Calculated properties

According to HSE06-D3//r²SCAN+rVV10, SiPh(OMe)3 adsorbed on amorphous SiO2 with 4.1 F per nm² (associative (non-dissociative) adsorption at 0.69 nm⁻²) (remark: not checked against measurements; one small patch, and a learned potential made the glass; the surface is metastable, as it has a lower form) has an E_ad (negative values indicate attraction to the surface) of -0.98 eV.